single Sr atom on S-deficient freestanding monolayer 1T-TiS2, with a closest pair of S atoms removed from the top and bottom surfaces, adsorbed state, relaxed / r2SCAN+rVV10 / electrons lost by Sr according to Bader charge analysis: 1.61 e / Hirshfeld magnetic moment of Sr: 0.01 μ_B / total magnetic moment: 3.98 μ_B / distance of closest approach between Sr and S atoms: 2.91 Å / distance of closest approach between Sr and Ti atoms: 3.42 Å